First-principles data

compound & space group & functional & remark & result \\
\hline
Mo3WN8 & P-6m2 & HSE & - & hole effective mass (harmonic mean over directions) 0.377 m_e; G$_{VRH}$ 243.1 GPa; E$_{VRH}$ 601.2 GPa; elastic constant C$_{11}$ 607.3 GPa; elastic constant C$_{12}$ 199.8 GPa; elastic constant C$_{13}$ 207.0 GPa \\
Li2TiF6 & P-31m & SCAN+rVV10 & - & hole effective mass (harmonic mean over directions) 2.181 m_e \\
CdZn3TeS3 & Amm2 & r²SCAN & - & hole effective mass (harmonic mean over directions) 0.322 m_e; enthalpy of mixing ΔH$_{mix}$ from the Amm2 end members CdZn$_{3}$S$_{4}$ and CdZn$_{3}$Te$_{4}$ 89.99 meV/atom \\
Pb$_{2}$Sn$_{2}$SeTe$_{3}$ & R3m, rhombohedral & r²SCAN & - & hole effective mass (harmonic mean over directions) 0.103 m_e \\
PbZn3TeS3 & Pm & r²SCAN & - & hole effective mass (harmonic mean over directions) 0.915 m_e; highest Gamma-point phonon wavenumber of the calculated cell 313.4 cm⁻¹ \\
Na$_{2}$YAgI$_{6}$ & R3, rhombohedral & GGA-PBEsol & - & hole effective mass (harmonic mean over directions) 0.783 m_e; G$_{VRH}$ 4.17 GPa; E$_{VRH}$ 11.13 GPa; elastic constant C$_{11}$ 22.33 GPa; elastic constant C$_{12}$ 11.90 GPa; elastic constant C$_{13}$ 7.93 GPa \\
KAgTe & P-6m2 & r²SCAN & - & hole effective mass (harmonic mean over directions) 0.254 m_e \\
SrMgTl$_{2}$Cl$_{6}$ & R$\bar{3}$, rhombohedral & r2SCAN+rVV10+SOC & - & hole effective mass (harmonic mean over directions) 2.555 m_e \\
Li$_{2}$AgF$_{3}$ & Immm, orthorhombic & r²SCAN & - & hole effective mass (harmonic mean over directions) 1.536 m_e \\
ZrGe2O6 & P-31m & GGA-PBEsol & doubtful & hole effective mass (harmonic mean over directions) 1.883 m_e \\
Cd$_{2}$GeTe$_{4}$ & I$\bar{4}$, tetragonal & WC & - & hole effective mass (harmonic mean over directions) 0.169 m_e \\
ZrSi$_{3}$C$_{4}$ & P$\bar{4}$m2, tetragonal & TASK & doubtful & hole effective mass (harmonic mean over directions) 0.689 m_e \\